Computed values

According to PBE0-D3(BJ)//ωB97X-D3(BJ), gaseous Ru(acac) (name: (acetylacetonato)ruthenium) (remark: not checked against measurements; not a one-electron transition, so may not be a spectrum's first strong band) has an E(neutral) − E(anion) at the anion's equilibrium geometry of 0.90 eV.
According to B2GP-PLYP-D3(BJ)//ωB97X-D3(BJ), gaseous SiH2Cl2 (name: dichlorosilane (DCS)) (remark: not checked against measurements) has an E(neutral) − E(anion) at the anion's equilibrium geometry of 2.50 eV.
According to CCSD(T)//ωB97X-D3(BJ), gaseous RuCl2(OH) (name: dichloro(hydroxo)ruthenium) (remark: not checked against measurements) has an E(neutral) − E(anion) at the anion's equilibrium geometry of 3.71 eV.
According to r2SCAN-D4//ωB97X-D3(BJ), gaseous Hf(SiMe3)(OMe)3 (name: trimethoxo(trimethylsilyl)hafnium) (remark: not checked against measurements; the ion is at best metastable) has an E(neutral) − E(anion) at the anion's equilibrium geometry of 0.76 eV.
At the ωB97M-V//ωB97X-D3(BJ) level, gaseous RuFCl3 (name: trichlorofluororuthenium) (remark: not checked against measurements) shows an E(neutral) − E(anion) at the anion's equilibrium geometry of 4.97 eV.
At the B2GP-PLYP-D3(BJ)//ωB97X-D3(BJ) level, gaseous HfCl(NMe2) (name: chloro(dimethylamido)hafnium) (remark: not checked against measurements) shows an E(neutral) − E(anion) at the anion's equilibrium geometry of 0.76 eV.
According to ωB97M-V//ωB97X-D3(BJ), gaseous TiH2F (name: fluorodihydridotitanium) (remark: not checked against measurements) has an E(neutral) − E(anion) at the anion's equilibrium geometry of 1.44 eV.
At the ωB97M-V//ωB97X-D3(BJ) level, gaseous CF3C≡CF (name: tetrafluoropropyne) (remark: not checked against measurements; unsure, as CCSD(T) disagrees) shows an E(neutral) − E(anion) at the anion's equilibrium geometry of 2.62 eV.
According to ωB97M-V//ωB97X-D3(BJ), gaseous RuHF3 (name: trifluorohydridoruthenium) (remark: not checked against measurements) has an E(neutral) − E(anion) at the anion's equilibrium geometry of 4.19 eV.
According to PBE0-D3(BJ)//ωB97X-D3(BJ), gaseous GeMe2I2 (name: diiododimethylgermane) (remark: not checked against measurements; probably a little low, as the bonds to iodine come out too short) has an E(neutral) − E(anion) at the anion's equilibrium geometry of 2.49 eV.
According to r2SCAN-D4//ωB97X-D3(BJ), gaseous CoCl2(NCMe) (name: (acetonitrile)dichlorocobalt) (remark: not checked against measurements; an electronic state is unsure) has a vertical detachment energy of the anion (weakly bound fragments) of 3.14 eV.
At the ωB97M-V//ωB97X-D3(BJ) level, gaseous InOI (name: iodooxoindium) (remark: not checked against measurements; spin-contaminated; probably a little low, as the bonds to iodine come out too short) shows an E(neutral) − E(anion) at the anion's equilibrium geometry of 3.11 eV.
At the ωB97M-V//ωB97X-D3(BJ) level, gaseous HN3 (name: hydrazoic acid) (remark: not checked against measurements; the ion is at best metastable) shows an E(neutral) − E(anion) at the anion's equilibrium geometry of 1.30 eV.
At the r2SCAN-D4//ωB97X-D3(BJ) level, gaseous Si2HCl5 (name: pentachlorodisilane) (remark: not checked against measurements) shows an E(neutral) − E(anion) at the anion's equilibrium geometry of 2.60 eV.
At the B2GP-PLYP-D3(BJ)//ωB97X-D3(BJ) level, gaseous Ta(NtBu)Br (name: bromo(tert-butylimido)tantalum) (remark: not checked against measurements) shows an E(neutral) − E(anion) at the anion's equilibrium geometry of 1.90 eV.
At the PBE0-D3(BJ)//ωB97X-D3(BJ) level, gaseous WF6(SMe2) (name: (dimethyl sulfide)hexafluorotungsten) (remark: not checked against measurements; lacks the spin-orbit correction) shows a vertical detachment energy of the anion (weakly bound fragments) of 3.66 eV.